{"compound": "BeCdZnSe3", "space_group": "Imm2, no. 44", "method": "HLE17", "directionally averaged hole effective mass (harmonic mean) [mₑ]": 0.423}
{"compound": "YAlN2", "space_group": "C2/m, no. 12", "method": "r²SCAN", "directionally averaged hole effective mass (harmonic mean) [mₑ]": 0.481}
{"compound": "MgHgZnTe3", "space_group": "Imm2", "system": "+5.4% shear strain between [010] and [001]", "method": "vdW-DF-C09", "directionally averaged hole effective mass (harmonic mean) [mₑ]": 0.203}
{"compound": "MgGeO3 (magnesium metagermanate)", "space_group": "P2_1/m, no. 11", "system": "+3% uniaxial deformation along [010], cell otherwise fixed", "method": "r2SCAN+D3(BJ)", "directionally averaged hole effective mass (harmonic mean) [mₑ]": 3.756, "strain-induced change in total energy [meV atom⁻¹]": 9.396, "uniaxial tensile stress (negative in compression) [GPa]": 8.688}
{"compound": "Y2SiCrO8", "space_group": "I-4", "system": "on the lattice of Y2SiMoO8", "method": "r²SCAN", "remark": "doubtful", "directionally averaged hole effective mass (harmonic mean) [mₑ]": 4.341}
{"compound": "ordered MgSn0.75Ge0.25As2", "space_group": "P1, no. 1", "method": "DFT-LDA", "directionally averaged hole effective mass (harmonic mean) [mₑ]": 0.152}
{"compound": "C8H7ClO2Ru", "space_group": "P-1, no. 2", "method": "DFT-LDA", "remark": "doubtful", "directionally averaged hole effective mass (harmonic mean) [mₑ]": 7.845}
{"compound": "AgCuAl2S4", "space_group": "I-42m", "system": "at 20 GPa", "method": "r²SCAN", "directionally averaged hole effective mass (harmonic mean) [mₑ]": 0.614}
{"compound": "half-Heusler TiPtGe", "system": "+0.75% uniaxial deformation along [110]", "method": "DFT-LDA", "directionally averaged hole effective mass (harmonic mean) [mₑ]": 0.668, "strain-induced change in total energy [meV atom⁻¹]": 0.532, "uniaxial tensile stress (negative in compression) [GPa]": 1.391}
{"compound": "PbAu2SiS4", "space_group": "I222, no. 23", "method": "TASK", "directionally averaged hole effective mass (harmonic mean) [mₑ]": 0.825}
{"compound": "cotunnite (PbCl2)", "space_group": "Pnma", "system": "+0.75% shear strain between [010] and [100]", "method": "GGA-PBEsol", "directionally averaged hole effective mass (harmonic mean) [mₑ]": 1.655, "strain-induced change in total energy [meV atom⁻¹]": 0.100, "σ_shear [GPa]": 0.166}
{"compound": "Cd5ZnS3Se3", "space_group": "P3m1", "method": "TPSS", "directionally averaged hole effective mass (harmonic mean) [mₑ]": 0.289}
{"compound": "CsSr2BiO5", "space_group": "Immm, no. 71", "method": "LAK", "remark": "doubtful", "directionally averaged hole effective mass (harmonic mean) [mₑ]": 1.959}
{"compound": "ordered Ba0.5Ca0.5TiO3", "space_group": "Amm2, no. 38", "method": "vdW-DF-C09", "directionally averaged hole effective mass (harmonic mean) [mₑ]": 1.259}
{"compound": "CaK2Se2", "space_group": "P-3m1", "system": "-0.8% biaxial strain in the (10-10) plane", "method": "DFT-LDA", "remark": "doubtful", "directionally averaged hole effective mass (harmonic mean) [mₑ]": 2.232}
{"compound": "CaTiPb2O6", "space_group": "P4mm, no. 99", "system": "under biaxial strain of +0.75% in the (001) plane", "method": "GGA-PBEsol", "directionally averaged hole effective mass (harmonic mean) [mₑ]": 0.722, "strain-induced change in total energy [meV atom⁻¹]": 0.515, "average in-plane stress (σxx + σyy)/2 (tensile > 0) [GPa]": 0.712}
{"compound": "Cd3ZnHg2O6", "space_group": "C2/c", "method": "AK13", "remark": "doubtful", "directionally averaged hole effective mass (harmonic mean) [mₑ]": 1.246}
{"compound": "As2S2Te", "space_group": "R3m, no. 160", "method": "optPBE-vdW", "directionally averaged hole effective mass (harmonic mean) [mₑ]": 0.494}
{"compound": "GeSi2O6", "space_group": "C222, no. 21", "system": "under biaxial strain of -1.6% in the (001) plane", "method": "mBJ", "remark": "doubtful", "directionally averaged hole effective mass (harmonic mean) [mₑ]": 3.342}
{"compound": "C17H22B10", "space_group": "P-1", "system": "at 1.5 GPa", "method": "DFT-LDA", "remark": "doubtful", "directionally averaged hole effective mass (harmonic mean) [mₑ]": 2.978}
{"compound": "Sr3Bi2Te6", "space_group": "R-3m, no. 166", "method": "rev-vdW-DF2", "directionally averaged hole effective mass (harmonic mean) [mₑ]": 0.669}
{"compound": "ordered Cs0.5Na0.5Br", "space_group": "P4/nmm, no. 129", "system": "under biaxial strain of -1.5% in the (001) plane", "method": "GGA-PBEsol", "directionally averaged hole effective mass (harmonic mean) [mₑ]": 1.168, "strain-induced change in total energy [meV atom⁻¹]": 1.881, "average in-plane stress (σxx + σyy)/2 (tensile > 0) [GPa]": -0.529}
{"compound": "orthorhombic bismuth(III) selenide", "space_group": "Pnma, no. 62", "system": "under biaxial strain of +1.5% in the (001) plane", "method": "GGA-PBEsol", "remark": "doubtful", "directionally averaged hole effective mass (harmonic mean) [mₑ]": 0.327, "measured": "unstrained Bi2Se3 (R-3m): hole mass 0.125 m_e"}
{"compound": "Sc2In2As3F3", "space_group": "C2, no. 5", "method": "GGA-PBEsol", "remark": "doubtful: the gap is so narrow that the bands may be inverted", "directionally averaged hole effective mass (harmonic mean) [mₑ]": 1.103}
{"compound": "C40H42", "space_group": "P-1, no. 2", "method": "r2SCAN+D3(BJ)", "directionally averaged hole effective mass (harmonic mean) [mₑ]": 3.780}
{"compound": "SnCd3S4", "space_group": "Pm, no. 6", "method": "GGA-PBEsol", "directionally averaged hole effective mass (harmonic mean) [mₑ]": 0.840, "GH [GPa]": 9.31, "isotropic Young's modulus in the Voigt–Reuss–Hill (VRH) scheme [GPa]": 26.03, "median optical excitation energy [eV]": 4.442, "polycrystalline Poisson's ratio ν (Hill average)": 0.398}
{"compound": "Cu2HgSiSe2Te2", "space_group": "Aem2, no. 39", "method": "r²SCAN", "directionally averaged hole effective mass (harmonic mean) [mₑ]": 0.201, "energy relative to the Fmm2 ordering [meV atom⁻¹]": 26.73}
{"compound": "half-Heusler NbIrGe", "method": "DFT-LDA", "remark": "doubtful", "directionally averaged hole effective mass (harmonic mean) [mₑ]": 0.655}
{"compound": "ZnSiPBi", "space_group": "Cc", "method": "GGA-PBEsol", "directionally averaged hole effective mass (harmonic mean) [mₑ]": 0.117, "GH [GPa]": 35.02, "isotropic Young's modulus in the Voigt–Reuss–Hill (VRH) scheme [GPa]": 88.94, "polycrystalline Poisson's ratio ν (Hill average)": 0.270, "speed of sound (longitudinal, polycrystalline) [km/s]": 4.354}
{"compound": "CuZnScSe3", "space_group": "Cm", "method": "r²SCAN", "remark": "doubtful", "directionally averaged hole effective mass (harmonic mean) [mₑ]": 0.674}
{"compound": "Rb2SrSn2S4", "space_group": "C2/m", "system": "-1% biaxial strain in the (001) plane", "method": "r²SCAN", "remark": "doubtful", "directionally averaged hole effective mass (harmonic mean) [mₑ]": 0.672}
{"compound": "ordered SrSe0.25Te0.75", "space_group": "Cmmm, no. 65", "method": "GLLB-SC", "directionally averaged hole effective mass (harmonic mean) [mₑ]": 0.457}